Computed values

DFT-PBEsol predicts that the band of the bend of SH bonded to Mo (one mode per cell) at the reacting site after the step O-MoOCl3* + H2S → O-MoOCl2(SH)* + HCl (earlier: MoOCl4 binds at O-H and loses Cl as HCl) on α-cristobalite SiO2(101) with a single-silanol density of 4.9 nm⁻² (cell area 1.6 nm²) (remark: such values missed their lab check in r2SCAN+rVV10; the product may have lower forms; less sure, as it couples to atoms that were held) has a harmonic frequency of 739 1/cm.